Calculated properties

Within DFT-PBEsol, B3PAsSb in Cm, No. 8 is found to have a longitudinal speed of sound in a polycrystal of 7.601 km/s, a transverse speed of sound in a polycrystal of 4.844 km/s and an elastic Debye temperature of 656.2 K.